DFT results

formula  space group  method  remark  result
Sb$_4$Se$_3$S$_3$  P2$_1$/m, #11  r²SCAN+rVV10  -  second-order elastic constant C$_{44}$ 5.6 GPa; second-order elastic constant C$_{55}$ 15.7 GPa; second-order elastic constant C$_{66}$ 26.6 GPa; second-order elastic constant C$_{15}$ 1.0 GPa; second-order elastic constant C$_{25}$ -0.1 GPa; second-order elastic constant C$_{35}$ 0.1 GPa
C$_8$H$_{20}$Cu$_4$N$_2$O$_{18}$P$_4$  P$\bar{1}$, #2  r²SCAN+rVV10  -  second-order elastic constant C$_{11}$ 133 GPa; second-order elastic constant C$_{12}$ 36.4 GPa; second-order elastic constant C$_{13}$ 26.0 GPa; second-order elastic constant C$_{22}$ 75.7 GPa; second-order elastic constant C$_{23}$ 31.3 GPa; second-order elastic constant C$_{33}$ 47.1 GPa
Zr$_3$Pd$_2$  P4/mbm, #127  DFT (r2SCAN)  elastically unstable  second-order elastic constant C$_{11}$ 144 GPa; second-order elastic constant C$_{12}$ 161 GPa; second-order elastic constant C$_{13}$ 115 GPa; second-order elastic constant C$_{33}$ 169 GPa; second-order elastic constant C$_{44}$ 48.1 GPa; second-order elastic constant C$_{66}$ 48.4 GPa
TlIrO$_3$  R$\bar{3}$, #148  r²SCAN+rVV10  -  second-order elastic constant C$_{11}$ 175 GPa; second-order elastic constant C$_{12}$ 108 GPa; second-order elastic constant C$_{13}$ 32.2 GPa; second-order elastic constant C$_{33}$ 38.1 GPa; second-order elastic constant C$_{44}$ 18.7 GPa; second-order elastic constant C$_{14}$ 5.6 GPa
C$_{32}$H$_{28}$F$_6$N$_8$O$_4$Zn  P$\bar{1}$, #2  r²SCAN+rVV10  -  second-order elastic constant C$_{24}$ 1.0 GPa; second-order elastic constant C$_{25}$ 1.2 GPa; second-order elastic constant C$_{26}$ -1.8 GPa; second-order elastic constant C$_{34}$ 8.8 GPa; second-order elastic constant C$_{35}$ -2.7 GPa; second-order elastic constant C$_{36}$ -2.4 GPa
Cr3Ti3Nb2O16  P1  r²SCAN+U  -  second-order elastic constant C$_{44}$ 42.6 GPa; second-order elastic constant C$_{55}$ 43.0 GPa; second-order elastic constant C$_{66}$ 84.4 GPa; second-order elastic constant C$_{14}$ -1.9 GPa; second-order elastic constant C$_{15}$ -0.2 GPa; second-order elastic constant C$_{16}$ -6.4 GPa
TaRhZn  P6$_3$/mmc, #194  DFT (r2SCAN)  -  second-order elastic constant C$_{11}$ 324 GPa; second-order elastic constant C$_{12}$ 194 GPa; second-order elastic constant C$_{13}$ 116 GPa; second-order elastic constant C$_{33}$ 412 GPa; second-order elastic constant C$_{44}$ 41.0 GPa
Ir2CuGe  Fm-3m  DFT (r2SCAN)  -  second-order elastic constant C$_{11}$ 358 GPa; second-order elastic constant C$_{12}$ 216 GPa; second-order elastic constant C$_{44}$ 91.7 GPa